According to r2SCAN+rVV10, Bi<sub>2</sub>Ba<sub>5</sub>O<sub>2</sub> (space group C2/m) has a magnetic moment per atom of 0.00 μ_B/atom.
According to r2SCAN, AlScN<sub>2</sub> (space group Pna2<sub>1</sub>) has a magnetic moment per atom of 0.00 μ_B/atom.